First-principles data

Ca2CrP3 [P-1], -3% biaxial strain in the (001) plane by SCAN+rVV10 → DOS within ~0.4 eV of EF 0.400 states/eV per atom
NaRhF6 (sodium rhodium fluoride) [R-3], -0.5% biaxial strain in the (0001) plane by DFT (PBEsol) → calculated band gap 0.00 eV
MoSi2-type AlCr2, +1% uniaxial strain along [100] by r2SCAN meta-GGA → mean atomic volume 12.4 Å3/atom
Au2CuAs (gold copper arsenide) [P4/mmm] by DFT (PBEsol) → DOS within ~0.2 eV of EF 0.295 states/eV per atom
W-Rh compound WRh7 [Fm-3m] by PET-OMat-S (machine-learned potential) → mean atomic volume 14.2 Å3/atom
La3Cu [Pnma], +1.5% biaxial strain in the (001) plane by DFT-LDA → DOS within ~0.4 eV of EF 1.425 states/eV per atom
Be-Hf compound Be2Hf [P6/mmm], +2.25% uniaxial strain along [11-20] by MS0 → mean atomic volume 13.1 Å3/atom
LiAlHf2O6 (lithium aluminum hafnium oxide) [Pmm2] by r2SCAN meta-GGA → mass density 6.461 g cm⁻³, mean NN distance 1.959 Å, lattice parameter a 3.417 Å, unit cell dimension b 9.183 Å, lattice parameter c 3.987 Å, ⟨dNN⟩ (Hf site, 4-fold coordination) 2.009 Å
C4H8N10S8 [P-1] by r2SCAN+D3(BJ) → mean atomic volume 13.5 Å3/atom
RuCo3Ni3 [R3m], +2.25% biaxial strain in the (0001) plane, other dimensions held by r2SCAN meta-GGA → spin polarization near EF -57.05 %, maximum site-projected spin moment 2.047 Bohr magnetons, ΔE vs. the undeformed cell 16.94 meV per atom, mean in-plane stress σ∥ (positive = tensile) 10.17 GPa
NdIrP (neodymium iridium phosphide) [I4_1md] by SevenNet-l3i5 (machine-learned potential) → formation energy from the elements -1.16 eV atom⁻¹
CrFe3S4 [P-43m] by optB88-vdW (remark: doubtful: it includes the strain energy of another functional's geometry) → formation energy from the elements -0.55 eV atom⁻¹
PbIn2SnO6 (lead indium tin oxide) [R-3], at 6 GPa by DFT (PBEsol) → calculated minimum direct energy gap 1.650 eV
silane (SiH4) [C2/c], at 2 GPa by HSE06+D3 → calculated band gap 6.50 eV
C7H3F2N [P2_1/m] by rVV10 (remark: without LO-TO splitting) → ω_max(Γ) 3159 1/cm
La4BiSbSe2 [P2/m] by SevenNet-l3i5 (machine-learned potential) (remark: without LO-TO splitting) → ω_max(Γ) 145 1/cm
Nb3VSe10 (niobium vanadium selenide) [Pm], -1% biaxial strain in the (001) plane by r2SCAN+D3(BJ) → mean atomic volume 25.4 Å3/atom
Y-Hf-Al compound YHf2Al4 [I4/mmm], +0.8% biaxial strain in the (001) plane by MACE-MPA-0 (machine-learned potential) → mean atomic volume 20.0 Å3/atom
CaMgCo4 [F-43m] by SevenNet-0 (machine-learned potential) → wavenumber of the lowest-lying optical phonon at the Brillouin zone centre (negative if imaginary) 130.0 1/cm
rhombohedral lanthanum ferrite, -1% uniaxial strain along [11-20] by HSE06 hybrid DFT → maximum site-projected spin moment 4.056 Bohr magnetons [lab value: unstrained LaFeO3 (Pnma): ordered moment 4.6 μB (for Fe)]
C8H18N4O6 [P2_1/c], at 2 GPa by r2SCAN+D3(BJ) → calculated minimum direct energy gap 3.952 eV
Mo-Au compound MoAu3 [I4/mmm] by MS-B86bl → DOS within ~0.2 eV of EF 0.706 states/eV per atom, mean Fermi velocity ⟨vF⟩ 3.107 10⁵ m/s, spin polarization near EF 25.16 %, maximum site-projected spin moment 1.114 Bohr magnetons
NbCo3B2 (niobium cobalt boride) [P6/mmm] by r2SCAN meta-GGA → calculated band gap 0.00 eV
Rh3Ni3Cu [Cm] by SevenNet-l3i5 (machine-learned potential) → arithmetic mean of the Voigt and Reuss shear moduli 66.44 GPa, E_Hill 180.0 GPa, νH 0.355, polycrystalline longitudinal sound velocity 5.343 km s⁻¹, polycrystalline transverse sound velocity 2.535 km s⁻¹, Debye temperature from elastic constants 365.1 K